Calculations on rhombohedral Al7Zn7AgGeP8S8 (R3m) with r2SCANh yield a net spin moment of 0.00 μB/atom.

Calculations on hexagonal InHf5Sb3 (P63/mcm) with r2SCAN yield a net spin moment of 0.00 μB/atom.

With HSE06, we obtain for orthorhombic VTiO4 (C2221) a net spin moment of 0.17 μB/atom.

Calculations on hexagonal NdO3H3 (P63/m) with r2SCAN+rVV10 (remark: 4f moments left out) yield a net spin moment of 0.00 μB/atom.

With r2SCAN, we obtain for tetragonal ZnRhLaSi2 (I-4m2) a net spin moment of 0.00 μB/atom.

Calculations on tetragonal La17Se24 (I-4) with r2SCAN yield a net spin moment of 0.00 μB/atom.

Calculations on tetragonal TiMgN2 (P4/mmm) with r2SCAN yield a net spin moment of 0.00 μB/atom.

With r2SCAN, we obtain for Ti2Pt3AuAl14 (I4mm) a net spin moment of 0.00 μB/atom.

Calculations on trigonal Pa2CdO6 (P-31m) with HSE06 yield a net spin moment of 0.00 μB/atom.

Calculations on Sc3NbC3 (Pm-3m) with r2SCAN yield a net spin moment of 0.00 μB/atom.

Calculations on cubic Pa2Yb2O7 (Fd-3m) with r2SCAN (remark: the magnetic order is undecided) yield a net spin moment of 0.18 μB/atom.

With r2SCAN, we obtain for triclinic Mg16Ge16AsN31 (P1) a net spin moment of 0.00 μB/atom.